Computed values

B11 TiCu, +1.5% biaxial strain in the (110) plane; DFT-r2SCAN; lowest optical phonon at the zone centre (negative if imaginary) 166.1 cm⁻¹